Calculated properties

PBE0 gives TiK2F6 in Fm-3m a computed least direct gap of 8.21 eV, a density of 2.66 g/cm³ and an energy above competing phases of 29 meV/atom. In the lab, TiK2F6 (trigonal, P-3m1) shows a density of 3.012 g/cm³ (288 K).

DFT (PBE) predicts that L12 PtPd3 has a magnetic moment of 0.00 μB/atom.

HSE06+D3 gives Mg3Se5I4 in C2 a computed least direct gap of 2.38 eV, a density of 4.36 g/cm³ and an energy above competing phases of 80 meV/atom.

hybrid DFT (HSE06) predicts that PdTlSb2O8 in Immm has a computed least direct gap of 2.00 eV and a density of 7.59 g/cm³.

r²SCAN+U gives Ni5O8 in R-3m (element: Li) a mean binding energy of Li in the voids of 4.00 eV per atom, a mean voltage on filling with Li of 4.00 V, a swelling on filling with Li of 1.7 %, a Li atoms taken up per formula unit of 1 and an energy above rivals once filled with Li of 21 meV per atom.

TASK gives Sn4AuCs5 in P-1 a computed excess of the least direct gap over the band gap in TASK of 0.02 eV.

r²SCAN+rVV10 predicts that AgCsI3 in I4/mmm has a density of 5.29 g/cm³, an energy above competing phases of 0 meV/atom, a cohesive energy of 2.52 eV/atom and a states at Fermi level of 0.21 per eV per atom.

DFT (r2SCAN) gives Mn4Ni3Cu3Si2 in P-6m2 a volume of 12.4 Å³/atom.